Computed values

compound; space group; method; remark; compression modulus [GPa]
MnCo₅As; P4/mmm, no. 123; PBEsol; doubtful; 216
BaYPd2Ga2; P-3m1; PBEsol; -; 64
Sn2PbSi5; P-42m; PBEsol; -; 64
SnZrSe4; I-4; PET-OMat-S (machine-learned potential); -; 9
Al2Si2O7; C2/m; SevenNet-l3i5 (machine-learned potential); -; 186
La3RuSb; Pm-3m; PBEsol; -; 60
ZnHg₄SSe₄; Imm2, no. 44; PBEsol; -; 56
Sc₄Zr₂Al₂ON; I4/mmm, no. 139; PBEsol; -; 126
Ag₂LaZn₃; P6/mmm, no. 191; PET-OMat-S (machine-learned potential); -; 73
B₃GaN₄; P3m1, no. 156; GFN1-xTB (tight binding); -; 271
ZrNiCuSi₂; I-4m2, no. 119; SOGGA; -; 178
Hf2NbSi; P4/mmm; PET-OMAD-S (machine-learned potential); -; 129
SrYAl4; F-43m; HSE12s+SOC; -; 65
HfTi₂In₃; P-3m1, no. 164; PBEsol; -; 98
Zr2AgAl3; R-3m; PBEsol; -; 124
MgZn2SSe2; Cm; PBEsol; -; 62
Ga₂Te₂S; Cc, no. 9; PET-OMat-S (machine-learned potential); -; 19
Sc₂InAlN₄; P2/m, no. 10; PET-OMAD-S (machine-learned potential); -; 207
Ge₂PtS₂Te; P3m1, no. 156; PET-OMAD-S (machine-learned potential); -; 81
Ba₂AgAs; R-3m, no. 166; PET-OMAD-S (machine-learned potential); -; 23
Mg₅Se₂STe₂; Cm, no. 8; PET-MAD-S 1.6 (machine-learned potential); -; 44
Ba₂AuP; R-3m, no. 166; MACE-MPA-0 (machine-learned potential); -; 24
InSbSe₂; R-3m, no. 166; PET-OMat-S (machine-learned potential); -; 44
Li₆As₂O₆SeS; R3, no. 146; MACE-MPA-0 (machine-learned potential); doubtful: it relaxed to a cell whose proportions differ from the given one's by over 8%; 28